Simulation summary

Task: estimate the LAK on r2SCAN geometries result for a Ga atom (bonded to 4 O; 3.44 Å from the defect) at interstitial H (charge -1; as H on metal; nearest metals Ga at 1.6 Å, Zn at 3.0 Å, In at 3.0 Å, Zn at 3.1 Å and Ga at 3.2 Å) in amorphous InGaZnO4 generated with a cooling rate of 270 K/ps (remark: such values missed their lab check; a learned potential made the glass; usually not the lowest form at this charge; includes a lasting rearrangement of the glass).
Answer: ⁷¹Ga quadrupole coupling C_Q (eQV_zz/h) 17.8 MHz